Computed values

According to DFT (r2SCAN), Mo3N4Zr in P-3m1 has a volume per atom of 10.5 Å³/atom.